Computed values

With r²SCAN, we obtain for monoclinic TlMgGaI₂Br₄ (C2, No. 5) an average distance from the Ga site to its 6 nearest neighbors of 2.640 Å.
Calculations on orthorhombic TiCu₂Ir (Pmm2, No. 25) with r²SCAN yield a mean atomic volume of 13.4 A^3/atom.
Calculations on GeNb3C3Sn (Amm2) with r²SCAN yield a lowest zone-center optical phonon frequency (negative if imaginary) of 76.34 1/cm.
Calculations on tetragonal FePt₂Ni (P4/mmm, No. 123) with r²SCAN yield a near-Fermi-level density of states (DOS, window half-width ≈ 0.2 eV) of 0.577 states/eV per atom, an average Fermi velocity of 4.393 10⁵ m/s, a spin polarization P close to the Fermi level of -53.34 % and a maximum site-projected spin moment of 3.497 μ_B.
Calculations on trigonal ordered Sc₀.₂₅Ga₀.₂₅Al₀.₅N (P3m1, No. 156) (uniaxial strain ε = -1% along [0001]) with HSE yield a calculated band gap of 4.21 eV.
Calculations on orthorhombic Ca₂IrRhN₂ (Pmmm, No. 47) (same cell size and shape as Sr₂IrRhN₂) with vdW-DF yield a near-Fermi-level density of states (DOS, window half-width ≈ 0.2 eV) of 0.386 states/eV per atom.
With r²SCAN+D4, we obtain for AgBa2TlI6 (R3) (remark: doubtful) an average electron effective mass of 0.82 m₀.
With r²SCAN, we obtain for cubic ZrPdCuSn (F4̄3m, No. 216) (remark: without LO-TO splitting) a maximum zone-center phonon frequency (no LO-TO splitting) of 168 1/cm.